First-principles data

| crystal | case | functional | remark | result |
|---|---|---|---|---|
| hydroxylated rutile SnO2(110), with 4.7 terminal OH and 4.7 bridging OH per nm² | ordered monolayer of the aminosilane C14H16F17NSi (O-H* + R-SiMe2(NMe2) → O-SiMe2R* + HNMe2, R = 1H,1H,2H,2H-perfluorodecyl) | rev-vdW-DF2 | this kind of calculation missed its lab check; sensitive to the slab's thickness | surface coverage giving the lowest energy per molecule, out of 2.33 and 3.11 2.33 molecules/nm² |
| bare Ta(110) | ordered monolayer of the phosphonic acid C11H25O3P (R-PO(OH)2 → RPO3H* + ½ H2, R = undecyl) | BEEF-vdW on rev-vdW-DF2 geometries | this kind of calculation missed its lab check | packing density with the lowest energy per molecule among 3.72, 4.35 and 5.21 4.35 molecules/nm² |
| adsorbate-free Au(111) surface | ordered monolayer of the phosphonic acid C11H25O4P (R-PO(OH)2 → RPO3H* + ½ H2, R = 11-hydroxyundecyl) | BEEF-vdW on rev-vdW-DF2 geometries | this kind of calculation missed its lab check; without the herringbone reconstruction | packing density with the lowest energy per molecule among 3.43, 3.92 and 4.58 3.43 molecules/nm² |
| adsorbate-free rutile-type TiO₂(110) | ordered monolayer of the phosphonic acid C4H11O3P (R-PO(OH)2 → RPO3H* + H*, R = butyl, H* on a surface anion) | optB88-vdW on rev-vdW-DF2 geometries | this kind of calculation missed its lab check; sensitive to the slab's thickness; at one density or more, not every molecule is bonded to the surface; at one density or more, protons moved, so the layer isn't quite the equation's product | packing density with the lowest energy per molecule among 2.61, 3.49 and 5.23 2.61 molecules/nm² |
| clean AlN(101̄0) surface | ordered monolayer of the phosphonic acid C10H6F17O3P (R-PO(OH)2 → RPO3H* + H*, R = 1H,1H,2H,2H-perfluorodecyl, H* on a surface anion) | rev-vdW-DF2 | this kind of calculation missed its lab check; at one density or more, protons moved, so the layer isn't quite the equation's product | packing density with the lowest energy per molecule among 2.16, 2.59 and 3.24 3.24 molecules/nm² |
| adsorbate-free Ru(101̄0) surface | ordered monolayer of the phosphonic acid C4H11O3P (R-PO(OH)2 → RPO3H* + ½ H2, R = butyl) | r²SCAN+rVV10 on rev-vdW-DF2 geometries | this kind of calculation missed its lab check | surface coverage giving the lowest energy per molecule, out of 3.49 and 4.36 4.36 molecules/nm² |
| adsorbate-free Mo(110) surface | ordered monolayer of C6H6O (R-OH → RO* + ½ H2, R = phenyl) | rev-vdW-DF2 | this kind of calculation missed its lab check; at one density or more, a ring has leant over, and binds through its carbons | packing density with the lowest energy per molecule among 3.58, 4.09 and 4.77 4.09 molecules/nm² |
| bare monoclinic ZrO2(001) | ordered monolayer of the amine C10H6F17N (R-NH2 → RNH2*, R = 1H,1H,2H,2H-perfluorodecyl) | rev-vdW-DF2 | this kind of calculation missed its lab check; at one density or more, includes a rearrangement of the surface | packing density with the lowest energy per molecule among 1.86, 2.48 and 3.73 2.48 molecules/nm² |